Simulation summary

| Compound | Space group | Case | Functional | Energy relative to competing phases after complete removal of potassium [meV per atom] |
|---|---|---|---|---|
| KMnF4 | P21/c | element: K | r2SCAN+U | 43 |